First-principles data

r2SCAN+rVV10 run on bare β-Si3N4(10-10), surface N atom (bonded to 2 Si, and to Al of the adsorbate; level with the adsorbate-free surface's top heavy atom; one of 2 alike) beside reacted AlCl3 (split into AlCl (on N) and 2 × Cl (on Si)), coverage 0.76 per nm² (remark: other products may be lower) finished: N–Si bond length = 1.69 Å, distance from surface N to the bonded Al atom of the adsorbate = 1.82 Å